Simulation summary

β-silicon nitride, silicon–magnesium defect pair (Si$_{N}$–Mg$_{Si}$), defect charge +1, Cs point symmetry by HSE06 at r²SCAN's lattice => length of the shortest Si–N bond at the defect center 1.875 Å
non-crystalline SiO$_2$ carrying 4.1 OH per nm² of surface, Si atom (in C6H14NSi; bonded to N and 2 C, and to O of the surface) of the adsorbed product of the step O-H* + SiMe3(NC4H8) → O-SiMe2(NC4H8)* + CH4, adsorbate coverage of 0.69 per nm² by r²SCAN+rVV10 (remark: one small patch, and a learned potential made the glass; the surface is metastable, as it has a lower form; the product may have lower forms) => d(Si–N) 1.76 Å, minimum Si–C bond length 1.85 Å, Si-C bond length (max) 1.86 Å, Si(adsorbate)-O(surface) bond distance 1.64 Å, vertical position with respect to the top non-H surface atom prior to adsorption 0.9 Å